Calculated properties

Task: estimate the PBE0-D3(BJ)//ωB97X-D3(BJ) result for dissociative ionization of gaseous SbOBr2 into SbBr2 + O⁺ + 2 e⁻ by electron impact (remark: not checked against measurements).
Answer: thermodynamic threshold energy at 0 K 16.72 eV

Task: estimate the ωB97M-V//ωB97X-D3(BJ) result for the gas-phase dissociative ionization e⁻ + SiMe(CF3) → SiMe⁺ + CF3 + 2 e⁻ (remark: not checked against measurements).
Answer: thermodynamic threshold energy at 0 K 10.05 eV

Task: estimate the CCSD(T)//ωB97X-D3(BJ) result for the gas-phase dissociative electron attachment e⁻ + BH2(OtBu) → BH2 + OtBu⁻ (remark: not checked against measurements).
Answer: thermodynamic threshold energy at 0 K 4.17 eV

Task: estimate the ωB97M-V//ωB97X-D3(BJ) result for the gas-phase dissociative electron attachment e⁻ + SiHCl2I → SiHCl2⁻ + I (remark: not checked against measurements).
Answer: thermodynamic threshold energy at 0 K 0.69 eV

Q: What does r2SCAN-D4//ωB97X-D3(BJ) give for the gas-phase dissociative ionization e⁻ + Sn(OH)(OiPr) → Sn(OiPr)⁺ + OH + 2 e⁻ (remark: not checked against measurements)?
A: The thermodynamic threshold energy at 0 K is 10.37 eV.

Task: estimate the ωB97M-V//ωB97X-D3(BJ) result for the gas-phase dissociative ionization e⁻ + AlMe2(OH) → AlMe2 + OH⁺ + 2 e⁻ (remark: not checked against measurements).
Answer: thermodynamic threshold energy at 0 K 18.65 eV

Q: What does PBE0-D3(BJ)//ωB97X-D3(BJ) give for the gas-phase dissociative ionization e⁻ + ZnEt(NCO) → ZnEt⁺ + NCO + 2 e⁻ (remark: not checked against measurements)?
A: The thermodynamic threshold energy at 0 K is 11.45 eV.

Q: What does PBE0-D3(BJ)//ωB97X-D3(BJ) give for the gas-phase dissociative ionization e⁻ + SiMe2(tBu) → SiMe(tBu)⁺ + CH3 + 2 e⁻ (remark: not checked against measurements)?
A: The thermodynamic threshold energy at 0 K is 10.03 eV.

Q: What does CCSD(T)//ωB97X-D3(BJ) give for the gas-phase electron-impact dissociative ionization e + WO(OH)2 → W(OH)2⁺ + O + 2e (remark: not checked against measurements; a large triples correction)?
A: The thermodynamic threshold energy at 0 K is 14.61 eV.

Q: What does ωB97M-V//ωB97X-D3(BJ) give for the gas-phase ion-pair formation e⁻ + MnO2Cl → MnO2⁺ + Cl⁻ + e⁻ (remark: not checked against measurements; the double hybrid and the other functionals disagree; a ground state's spin is unsure)?
A: The thermodynamic threshold energy at 0 K is 9.82 eV.

Task: estimate the CCSD(T)//ωB97X-D3(BJ) result for dissociative electron attachment to gas-phase CF2Cl2 yielding Cl⁻ and CF2Cl (remark: not checked against measurements).
Answer: thermodynamic threshold energy at 0 K -0.08 eV

Q: What does B2GP-PLYP-D3(BJ)//ωB97X-D3(BJ) give for the gas-phase EI fragmentation pathway Ru(CO)4(N2) + e⁻ → [Ru(CO)3(N2)]⁺ + CO + 2e⁻ (remark: not checked against measurements)?
A: The thermodynamic threshold energy at 0 K is 8.89 eV.

Task: estimate the B2GP-PLYP-D3(BJ)//ωB97X-D3(BJ) result for the gas-phase dissociative ionization e⁻ + BMe2(StBu) → BMe2⁺ + StBu + 2 e⁻ (remark: not checked against measurements).
Answer: thermodynamic threshold energy at 0 K 10.44 eV

Q: What does CCSD(T)//ωB97X-D3(BJ) give for the gas-phase dissociative ionization e⁻ + nPrOH → nPr⁺ (rearranged) + OH + 2 e⁻ (parent molecule: 1-propanol)?
A: The thermodynamic threshold energy at 0 K is 11.25 eV.

Q: What does r2SCAN-D4//ωB97X-D3(BJ) give for the gas-phase dissociative electron attachment e⁻ + Zr(OiPr)2 → Zr(OiPr)⁻ + OiPr (remark: not checked against measurements; a ground state's spin is unsure)?
A: The thermodynamic threshold energy at 0 K is 4.44 eV.

Q: What does B2GP-PLYP-D3(BJ)//ωB97X-D3(BJ) give for the gas-phase dissociative electron attachment e⁻ + ZnMe(NCO) → ZnMe + NCO⁻ (remark: not checked against measurements)?
A: The thermodynamic threshold energy at 0 K is 1.12 eV.

Q: What does r2SCAN-D4//ωB97X-D3(BJ) give for the gas-phase dissociative ionization e⁻ + Mo(EtCp)(CO)2 → Mo(CO)2 + EtCp⁺ + 2 e⁻ (remark: not checked against measurements; a ground state's spin is unsure)?
A: The thermodynamic threshold energy at 0 K is 11.95 eV.

Q: What does r2SCAN-D4//ωB97X-D3(BJ) give for loss of neutral SiH3 on electron ionization of gas-phase Ga(SiH3) to leave Ga⁺ and 2 free electrons (remark: not checked against measurements)?
A: The thermodynamic threshold energy at 0 K is 8.30 eV.

Q: What does r2SCAN-D4//ωB97X-D3(BJ) give for the gas-phase dissociative electron attachment e⁻ + Ta(NtBu)(NMe2)2 → Ta(NMe2)2 + NtBu⁻ (remark: not checked against measurements)?
A: The thermodynamic threshold energy at 0 K is 5.72 eV.

Task: estimate the PBE0-D3(BJ)//ωB97X-D3(BJ) result for the gas-phase dissociative electron attachment e⁻ + InCl2(OSiH3) → InCl(OSiH3) + Cl⁻ (remark: not checked against measurements).
Answer: thermodynamic threshold energy at 0 K 0.09 eV

Q: What does ωB97M-V//ωB97X-D3(BJ) give for the gas-phase dissociative electron attachment e⁻ + IrMeF2 → IrF2⁻ + CH3 (remark: not checked against measurements)?
A: The thermodynamic threshold energy at 0 K is -0.15 eV.

Q: What does ωB97M-V//ωB97X-D3(BJ) give for the gas-phase ion-pair formation e⁻ + ZrCp(NMe2)3 → ZrCp(NMe2)2⁺ + NMe2⁻ + e⁻ (remark: not checked against measurements)?
A: The thermodynamic threshold energy at 0 K is 8.34 eV.

Task: estimate the B2GP-PLYP-D3(BJ)//ωB97X-D3(BJ) result for the gas-phase dissociative electron attachment e⁻ + Hf(NEt2)4 → Hf(NEt2)3⁻ + NEt2 (remark: not checked against measurements).
Answer: thermodynamic threshold energy at 0 K 4.14 eV

Task: estimate the PBE0-D3(BJ)//ωB97X-D3(BJ) result for the gas-phase dissociative ionization e⁻ + Te(NH2)(NEtMe) → Te(NH2)⁺ + NEtMe + 2 e⁻ (remark: not checked against measurements; a ground state's spin is unsure).
Answer: thermodynamic threshold energy at 0 K 9.85 eV